DFT results

Formula	Symmetry	Functional	Ba 5p electron count per atom (filled states)	Normalized first moment of the occupied Ba 5p projected density of states about E_F [eV]	Ag 4d electron count per atom (filled states)	Normalized first moment of the occupied Ag 4d projected density of states about E_F [eV]	In 5s electron count per atom (filled states)	Normalized first moment of the occupied In 5s projected density of states about E_F [eV]
Ba3Ag2In9	Immm	r2SCAN meta-GGA	5.9	-13.83	9.8	-4.85	1.2	-5.55